| Compound | Symmetry | Case | Functional | Remark | Result |
|---|---|---|---|---|---|
| Ni2AuIn | P4/mmm, tetragonal | - | r2SCAN | - | formation enthalpy -0.1 eV atom⁻¹ |
| Pd3Sb2Sn3 | R-3m, rhombohedral | - | PET-OMAD-S (machine-learned potential) | - | incompressibility 83 GPa |
| MgHgZn2O4 | I-42m, tetragonal | - | MACE-MPA-0 (machine-learned potential) | - | elastic modulus C44 49.19 GPa; Voigt-Reuss-Hill Poisson ratio ν_VRH 0.364; polycrystalline longitudinal sound velocity 4.799 km/s; polycrystalline shear wave velocity 2.219 km/s; Debye temperature derived from elastic moduli 311.4 K |
| Ti2FePt | P4/mmm, tetragonal | - | LDA | - | formation enthalpy -0.7 eV atom⁻¹ |
| Ag3NO3Se | R3c, rhombohedral | +0.5% strain applied along the [1-100] axis | PBEsol | doubtful | harmonic average of the effective mass of holes over crystal directions 1.380 mₑ |
| Cs3NbO8 | I-42m, tetragonal | - | PBEsol | - | incompressibility 30 GPa |
| TiWNiSi3 | Amm2 | - | MACE-MPA-0 (machine-learned potential) | doubtful: it relaxed to a cell whose proportions differ from the given one's by over 8% | modulus of rigidity (Hill average) 71.49 GPa; E_VRH 184.1 GPa; Voigt-Reuss-Hill Poisson ratio ν_VRH 0.288; polycrystalline longitudinal sound velocity 5.614 km/s; polycrystalline shear wave velocity 3.064 km/s; Debye temperature derived from elastic moduli 426.0 K |
| Nb4Mn3Fe | Pmmm, orthorhombic | - | PET-OMat-S (machine-learned potential) | - | formation enthalpy -0.1 eV atom⁻¹ |